We ran B2GP-PLYP-D3(BJ)//ωB97X-D3(BJ) on electron-impact ion-pair formation from gas-phase Mo(C6H6)(CO)3 producing Mo(C6H6)(CO)2⁻ and CO⁺ (remark: not checked against measurements) and found that its 0 K thermochemical limit for the reaction is 15.04 eV.
We ran PBE0-D3(BJ)//ωB97X-D3(BJ) on the gas-phase dissociative ionization e⁻ + Sn(acac)2 → Sn(acac) + acac⁺ (rearranged) + 2 e⁻ (acac: acetylacetonato) (remark: not checked against measurements) and found that its 0 K thermochemical limit for the reaction is 11.83 eV.
We ran r2SCAN-D4//ωB97X-D3(BJ) on the gas-phase dissociative electron attachment e⁻ + n-C3F7OCH3 → CF3CF2CF2OCH2⁻ + H (parent molecule: heptafluoropropyl methyl ether) (remark: not checked against measurements) and found that its 0 K thermochemical limit for the reaction is 3.17 eV.
When dissociative ionization of gaseous WF6 into WF5 + F⁺ + 2 e⁻ by electron impact is calculated with ωB97M-V//ωB97X-D3(BJ) (remark: not checked against measurements), the 0 K thermochemical limit for the reaction is 22.34 eV.
We ran ωB97M-V//ωB97X-D3(BJ) on the gas-phase dissociative ionization e⁻ + RhH(CO)3 → RhH(CO)2⁺ + CO + 2 e⁻ (remark: not checked against measurements) and found that its 0 K thermochemical limit for the reaction is 9.26 eV.
When the gas-phase ion-pair formation e⁻ + ZnEt(SH) → Zn(SH)⁻ + C2H5⁺ + e⁻ is calculated with CCSD(T)//ωB97X-D3(BJ) (remark: not checked against measurements), the 0 K thermochemical limit for the reaction is 9.32 eV.
When dissociative ionization of gaseous PbCl3 into PbCl2 + Cl⁺ + 2 e⁻ by electron impact is calculated with r2SCAN-D4//ωB97X-D3(BJ) (remark: not checked against measurements), the 0 K thermochemical limit for the reaction is 14.31 eV.
We ran CCSD(T)//ωB97X-D3(BJ) on dissociative electron attachment to gas-phase SnF(NH2) forming NH2⁻ and SnF (remark: not checked against measurements) and found that its 0 K thermochemical limit for the reaction is 2.65 eV.
When the gas-phase ion-pair formation e⁻ + TeH(vinyl) → Te(vinyl)⁺ + H⁻ + e⁻ is calculated with B2GP-PLYP-D3(BJ)//ωB97X-D3(BJ) (remark: not checked against measurements), the 0 K thermochemical limit for the reaction is 10.27 eV.
When the gas-phase dipolar dissociation e⁻ + Sn(NH2) → Sn⁺ + NH2⁻ + e⁻ is calculated with B2GP-PLYP-D3(BJ)//ωB97X-D3(BJ) (remark: not checked against measurements), the 0 K thermochemical limit for the reaction is 9.44 eV.
We ran PBE0-D3(BJ)//ωB97X-D3(BJ) on the gas-phase dissociative electron attachment e⁻ + HfEt(NMe2)3 → Hf(NMe2)3 + C2H5⁻ (remark: not checked against measurements) and found that its 0 K thermochemical limit for the reaction is 3.48 eV.
We ran B2GP-PLYP-D3(BJ)//ωB97X-D3(BJ) on the gas-phase dissociative ionization e⁻ + Si(NH2)(NMe2)2 → Si(NMe2)2 + NH2⁺ + 2 e⁻ (remark: not checked against measurements) and found that its 0 K thermochemical limit for the reaction is 13.57 eV.
We ran PBE0-D3(BJ)//ωB97X-D3(BJ) on the gas-phase dissociative ionization e⁻ + SiH2(OMe)2 → SiH2(OMe)⁺ + OCH3 + 2 e⁻ (remark: not checked against measurements) and found that its 0 K thermochemical limit for the reaction is 11.84 eV.
We ran r2SCAN-D4//ωB97X-D3(BJ) on the gas-phase dissociative electron attachment e⁻ + BaCl2 → BaCl⁻ + Cl (remark: not checked against measurements) and found that its 0 K thermochemical limit for the reaction is 4.22 eV.
When the gas-phase dissociative ionization e⁻ + ZnCl(O2CH) → ZnCl⁺ + O2CH + 2 e⁻ is calculated with PBE0-D3(BJ)//ωB97X-D3(BJ) (remark: not checked against measurements), the 0 K thermochemical limit for the reaction is 13.17 eV.
We ran r2SCAN-D4//ωB97X-D3(BJ) on the gas-phase dissociative electron attachment e⁻ + HfCl2Br2 → HfClBr2 + Cl⁻ (remark: not checked against measurements) and found that its 0 K thermochemical limit for the reaction is 1.67 eV.
When F-atom loss on electron ionization of gaseous GaF2(OH) (products: GaF(OH)⁺ + F + 2 e⁻) is calculated with r2SCAN-D4//ωB97X-D3(BJ) (remark: not checked against measurements), the 0 K thermochemical limit for the reaction is 13.74 eV.
We ran PBE0-D3(BJ)//ωB97X-D3(BJ) on the gas-phase dissociative electron attachment e⁻ + NS → N + S⁻ (remark: not checked against measurements) and found that its 0 K thermochemical limit for the reaction is 2.74 eV.
When the gas-phase electron-impact dissociative ionization (ZnF2)2 + e⁻ → ZnF2⁺ + ZnF2 + 2e⁻ is calculated with r2SCAN-D4//ωB97X-D3(BJ) (remark: not checked against measurements), the 0 K thermochemical limit for the reaction is 14.11 eV.
We ran B2GP-PLYP-D3(BJ)//ωB97X-D3(BJ) on the gas-phase dissociative electron attachment e⁻ + In(allyl)Me → In(allyl) + CH3⁻ (remark: not checked against measurements; a structure keeps a stray imaginary mode) and found that its 0 K thermochemical limit for the reaction is 0.76 eV.
When the gas-phase dissociative ionization e⁻ + SiHMe(OEt)2 → SiMe(OEt)2 + H⁺ + 2 e⁻ is calculated with CCSD(T)//ωB97X-D3(BJ) (remark: not checked against measurements), the 0 K thermochemical limit for the reaction is 17.68 eV.
We ran r2SCAN-D4//ωB97X-D3(BJ) on gas-phase negative ion production via e⁻ + CF3CH=CHF → CF3CCHF + H⁻ (parent molecule: (E)-1,3,3,3-tetrafluoropropene) (remark: not checked against measurements) and found that its 0 K thermochemical limit for the reaction is 4.07 eV.
When the reaction GeH3(NH2)(g) + e⁻ → GeH3⁺(g) + NH2⁻(g) + e⁻ is calculated with ωB97M-V//ωB97X-D3(BJ) (remark: not checked against measurements), the 0 K thermochemical limit for the reaction is 10.75 eV.
We ran PBE0-D3(BJ)//ωB97X-D3(BJ) on the gas-phase ion-pair dissociation e⁻ + SOI2 → SI2⁺ + O⁻ + e⁻ (remark: not checked against measurements) and found that its 0 K thermochemical limit for the reaction is 11.08 eV.